First-principles data

Crystal, Space group, Case, Method, Work function φ [eV]
FeBaP, P4/nmm, "(100)-oriented surface, 17.1 Å thick film", HSE06, 2.68
Nb₂Ta₂Ti, C2/m, "(110)-oriented surface, 4.3 Å thick film", HISS, 4.01